Computed values

According to rVV10, Fe2Ta2Te5Se (Pm) has an atomic volume of 25.6 Å³ per atom.
At the MACE-MPA-0 (machine-learned potential) level, TiMnCoSn (F-43m) shows an atomic volume of 14.4 Å³ per atom.
According to PET-OMat-S (machine-learned potential), cubic Zn$_{2}$Si (#225) has an atomic volume of 17.2 Å³ per atom.
At the DFT (r2SCAN) level, hexagonal Ti$_{3}$Cu$_{4}$Ga$_{2}$ (#189) shows an atomic volume of 14.1 Å³ per atom.